DFT results

Crystal; Space group; Functional; Nv at 300 K [cm^-3]; Separation of the two highest valence bands in the VBM spin channel [eV]; Separation of the valence-band edges of the two spin channels [eV]
SrCoS2O8; #148; r2SCAN+U; 8.1e+20; 0.03; 0.22
CrMn3O8; #186; r2SCAN+U; 4.9e+20; 0.00; 0.98